First-principles data

* MnGe in P213, at 15 GPa: r²SCAN (remark: without LO-TO splitting) highest phonon wavenumber at q = 0 (without LO–TO splitting) 345 1/cm
* YAu2Ge2 in I4/mmm: HSE (remark: without LO-TO splitting) highest phonon wavenumber at q = 0 (without LO–TO splitting) 289 1/cm
* Au2VNb in P4/mmm: GGA-PBEsol N(E) within ~0.2 eV of E_F 1.099 states/eV per atom, mean magnitude of the group velocity on the Fermi surface 3.591 10⁵ m/s, modulus of rigidity (Hill average) 67.49 GPa, E_Hill 181.9 GPa, C11 235.5 GPa, C12 161.8 GPa
* SrBi2O4 in C2/m: rVV10 cell volume per atom 18.5 Å^3/atom
* Zn3AgKO4 in Cm, +2.4% biaxial strain in the (010) plane: MACE-MPA-0 (machine-learned potential) (remark: without LO-TO splitting) highest phonon wavenumber at q = 0 (without LO–TO splitting) 504 1/cm
* LiZn2ScSe4 in I-42m, at 1.5 GPa: SG4 ε_∞ (isotropic average) 6.443, n_avg (long-wavelength limit, mean over directions) 2.538, refractive index difference n_e − n_o 0.070
* ordered Nb0.5Ta0.5Mo2 in Cmm2: r²SCAN cell volume per atom 16.3 Å^3/atom
* ordered Sn0.5Si0.5O2 in P2221: AM05 computed E_gap 2.98 eV
* Al3InSbAs3 in Pm: HISS computed E_gap 1.76 eV
* Al2NbC2 in R-3m: GGA-PBEsol ΔH_f -0.20 eV/atom
* B5PAs2Sb2 in Imm2: GGA-PBEsol aggregate shear-wave velocity V_S 4.532 km/s, θ_D from elastic constants 605.4 K
* Pt2Ta5V in P-4m2: LAK magnetization M 0.11 μ_B/atom
* ordered AuCd0.5Zn0.5 in P4/mmm: HSE computed E_gap 0.00 eV
* BaSe2S in P-421m, -3% uniaxial strain along [100], other dimensions held: HSE lowest zone-center optical phonon frequency (negative if imaginary) 65.80 1/cm
* Ir2CdAl in P4/mmm: HSE (remark: without LO-TO splitting) highest phonon wavenumber at q = 0 (without LO–TO splitting) 354 1/cm
* ordered Cd0.8Zn0.2Se in I-4m2: r²SCAN hole eff. mass (directional harmonic avg.) 0.246 m_0
* HgCd2MgTe4 in P3m1: DFT-LDA cell volume per atom 32.7 Å^3/atom
* Ti3S2Te4 in P3m1, at 2 GPa: BEEF-vdW (remark: doubtful: the average over energy may be far from the value at the Fermi level itself, and can even change the other way) N(E) within ~0.2 eV of E_F 0.484 states/eV per atom
* ZnLa2BaSe5 in I4/mcm: SG4 cell volume per atom 26.1 Å^3/atom
* BiCdMgLi2Sb in Pmm2, +1.8% shear strain between [001] and [100]: r²SCAN+SOC E(ε) − E(0) 0.716 meV/atom, shear stress component 0.501 GPa
* Mg6TeS5 in Cm: r²SCAN+D3(BJ) ΔH_f -1.46 eV/atom
* Al2Sr2O5 in C2/m: r²SCAN (remark: without LO-TO splitting) highest phonon wavenumber at q = 0 (without LO–TO splitting) 755 1/cm
* In2AlGaO6 in Cm: DD-r²SCANH computed E_gap 5.02 eV
* TiScP2 in R-3m, at 5 GPa: HSE cell volume per atom 16.1 Å^3/atom